S diffusion along the Σ11 (113)[11̄0] symmetric tilt grain boundary in fcc Ag by r2SCAN (remark: this method missed its lab check) => migration barrier of the pair of substitutional S and a vacancy on Ag sites (along [1-10]) 0.52 eV, migration barrier of the pair of substitutional S and a vacancy on Ag sites (along [33-2]) 0.72 eV, migration barrier of the S interstitial or interstitialcy (along [1-10]) 0.73 eV, migration barrier of the S interstitial or interstitialcy (along [33-2]) 0.90 eV